Computed values

When an unsupported (100) thin film of β-phase (C2/m) Ga₂O₃ with a thickness of 6 cation layers (indexed with a = 12.2 Å, b = 3.0 Å, c = 5.8 Å, (2×1) slab, each surface with 4 adsorbed H₂O per 35 Å²) is calculated with LDA on r²SCAN+rVV10 geometries (remark: not checked against measurements), the energy relative to the bulk β (C2/m) phase and free H2O at 0 K is -211.9 meV per cation.